Calculated properties

Within HSE06 on r2SCAN geometries, monoclinic β-Ga2O3 (C2/m) with 4.17% of the Ga atoms replaced by Te (1.6×10²¹ cm⁻³) (neutral dopant in a periodic supercell, site coordinated by 6 O, undoped r2SCAN lattice parameters, C_s site symmetry, without SOC) (remark: not checked against measurements; another form is close in energy, and other methods may prefer it) is found to have a calculated mean energy of the second-lowest majority-spin in-gap impurity band relative to the VBM of 3.60 eV, a calculated onset of the second-lowest majority-spin impurity band in the band gap above the VBM of 3.44 eV, a calculated E_top − E_VBM of the second-lowest majority-spin impurity band in the gap of 3.69 eV, a filling of the second-lowest majority-spin impurity band in the gap of 100 %, a fraction on the tellurium atom of the second-lowest majority-spin impurity band in the gap of 55 % and a fraction of the second-lowest majority-spin in-gap impurity band localized on the neighbors of Te of 30 %.
Within HSE06 on r2SCAN geometries, Si (Fd-3m) doped with 1.56 at.% substitutional Mn (7.7×10²⁰ cm⁻³) (non-SOC calculation, ordered array of charge-neutral dopants, undoped r2SCAN cell parameters, dopant point group -43m) (remark: not checked against measurements; the valence band edge is ill-defined) is found to have a calculated mean energy of the second-lowest majority-spin in-gap impurity band relative to the VBM of 0.70 eV, a calculated onset of the second-lowest majority-spin impurity band in the band gap above the VBM of 0.50 eV, a calculated E_top − E_VBM of the second-lowest majority-spin impurity band in the gap of 0.88 eV, a filling of the second-lowest majority-spin impurity band in the gap of 0.0 %, a fraction on the manganese atom of the second-lowest majority-spin impurity band in the gap of 21 % and a fraction of the second-lowest majority-spin in-gap impurity band localized on the neighbors of Mn of 30 %.